DFT results

- aqueous [Cu(CN)2(H2O)2]⁻, roughly seesaw, singlet, ligand bound by 2 C; ligand, in any protonation state: cyanide: B3LYP-D4/C-PCM with 12 explicit outer waters mean bond length from Cu to the ligand's C 1.923 Å, mean bond length from Cu to water 2.351 Å, number of hydrogen bonds donated to the outer waters 4, number of hydrogen bonds accepted from the outer waters 6